Crystal, Space group, Functional, Remark, Energy of mixing from ScS and MnS in the Fm-3m structure [meV/atom]
Sc2MnS3, Immm, LDA, not the ground state; doubtful: it includes the strain energy of another functional's geometry, 10.20